formula  system  method  remark  result
dehydrated surface of amorphous SiO2 bearing strained, exposed Si centers and 1.4 free OH groups per square nanometer  bis(ethylcyclopentadienyl)ruthenium adsorbed on a full inhibitor layer of aniline (bound by aniline → C6H6N* + H*; 1.4 per nm²), less one molecule per cell,, 1.45 nm² cell, gas at 10 Pa  transition-state theory on HSE06-D3(BJ)//r²SCAN+rVV10  not checked against measurements; crowded by its periodic images; one patch of a glass that a learned potential made; the slab has a lower form; with estimated vibrations  log10 of the equilibrium fractional coverage by the intact molecule, ignoring reactions (250 °C) -3.3
amorphous HfO2 film surface with an areal OH density of 6.7/nm²  reaction O-H* + Y(MeCp)3 → O-Y(MeCp)2* + MeCpH (Y(MeCp)3 = tris(methylcyclopentadienyl)yttrium), 1.19 nm² cell  HSE06-D3(BJ)//r²SCAN+rVV10  r2SCAN+rVV10 missed its lab check on barriers; a lower path may exist; crowded by its periodic images; one patch of a glass that a learned potential made  activation barrier (from the adsorbed state) 0.67 eV
bare W(110) slab  reaction [C3H2N2]H* + Hf(NMe2)4 → [C3H2N2]Hf(NMe2)3* + HNMe2 (Hf(NMe2)4 = tetrakis(dimethylamido)hafnium) at a full inhibitor layer of imidazole (bound by imidazole → C3H3N2* + ½ H2; 6.1 per nm²), less one molecule per cell,, 1.48 nm² cell, gas at 10 Pa  transition-state theory on rev-vdW-DF2//r²SCAN+rVV10  not checked against measurements; with estimated vibrations  log10 of the net rate per site in s⁻¹, ignoring competing reactions (150 °C) -11.0; log10 of the net rate per site in s⁻¹, ignoring competing reactions (250 °C) -10.2; log10 of the net rate per site in s⁻¹, ignoring competing reactions (350 °C) -9.6
bare Cu(111) slab  reaction [C6H6N]* + TiBr4 → Br* + [C6H6N]TiBr3 at a full inhibitor layer of aniline (bound by aniline → C6H6N* + ½ H2; 5.4 per nm²), less one molecule per cell,, 1.48 nm² cell  r²SCAN+rVV10  not checked against measurements  reaction energy (from the separated reactants to the separated products) -0.71 eV